Calculated properties

* Fe2Co3Mn3 (R-3m): SevenNet-0 (machine-learned potential) frequency of the lowest Γ-point optical mode (negative values denote imaginary frequencies) 72.57 cm⁻¹